| Crystal | Symmetry | System | Method | Remark | Result |
|---|---|---|---|---|---|
| ZrSiO4 | I41/amd | F on O's site next to interstitial H, charge -1, C1 symmetry, local vibrational mode: the highest of 4, mainly a stretch of Si-H | r2SCAN meta-GGA | a nearby empty level may soften the modes too much | harmonic wavenumber ν̃ 2279 1/cm; ω_harm (defect H → D) 1638 1/cm; harmonic LVM frequency ω with one ³⁰Si instead of ²⁸Si at a distance of 1.46 Å from the defect H atom 2277 1/cm |
| amorphous SiO2 with 4.1 OH per nm² | - | band of the bend of OH bonded to Si (mixed with the Si-O stretch of OH bonded to Si; motion of the slab's own bonds; the 4th highest in wavenumber of 4 such; 3 modes per cell), 1.5 nm² cell | HSE06-D3(BJ) | such values missed their lab check in r2SCAN+rVV10; one small patch, and a learned potential made the glass; less sure, as it couples to atoms that were held | harmonic freq. (intensity-weighted avg.) 859 1/cm |
| germanium-I | - | phosphorus–gallium defect pair (P_Ge–Ga_Ge), at the measured lattice, charge 0, C3v symmetry, local vibrational mode: the 2nd highest of 2 | r2SCAN meta-GGA | - | harmonic wavenumber ν̃ 338 1/cm; harmonic vibrational frequency (64-site supercell, single k-point) 340 1/cm |
| otherwise H-covered Si(001)-2×1 | - | band of the antisymmetric Si-H stretch of SiH3 bonded to Ge (2 modes per cell) at the reacting site after the step SiH3Cl(g) → SiH3* + Cl* (at neighbouring atoms of two dimers in one row (bare Ge and bare Ge)), 2.4 nm² cell | rev-vdW-DF2 | the product may have lower forms | harmonic freq. (intensity-weighted avg.) 2159 1/cm |
| β-Si3N4(0001) with NH2 and NH coverages of 6.0 and 6.0 nm⁻² | - | band of the bend of NH bonded to two Si (one mode per cell) at the reacting site before the step N-MoF5* + NH3 → N-MoF4(NH2)* + HF (earlier: MoF6 binds at N-H and loses F as HF; one surface proton had also moved), simulation cell of 1.5 nm² | rev-vdW-DF2 | such values missed their lab check in r2SCAN+rVV10 | band position (harmonic approximation) 1201 1/cm |
| 4H-carborundum | - | carbon–scandium defect pair (C_i–Sc_Si), 4H polytype, charge -1, Cs symmetry, local vibrational mode: the 2nd highest of 3, mainly a stretch of Si-C | PBEsol at r²SCAN's lattice | may lie within the host's longitudinal optical band | harmonic wavenumber ν̃ 958 1/cm |
| gaseous [(CuH)2]⁻ | - | doublet, anion of: copper monohydride dimer | ωB97X-D3(BJ) | - | harmonic frequency ω_1 (of 6 modes, lowest first) 145 1/cm; harmonic frequency ω_2 (of 6 modes, lowest first) 394 1/cm; harmonic frequency ω_3 (of 6 modes, lowest first) 554 1/cm; harmonic frequency ω_4 (of 6 modes, lowest first) 1212 1/cm; harmonic frequency ω_5 (of 6 modes, lowest first) 1402 1/cm; harmonic frequency ω_6 (of 6 modes, lowest first) 1671 1/cm |
| amorphous HfO2 with a surface OH density of 6.7 nm⁻² | - | band of the bend of OH bonded to Hf (mixed with the bend of OH bonded to two Hf; the lower in wavenumber of 2 such; one mode per cell), simulation cell of 1.2 nm² | rev-vdW-DF2 | such values missed their lab check in r2SCAN+rVV10; one small patch, and a learned potential made the glass | band position (harmonic approximation) 521 1/cm |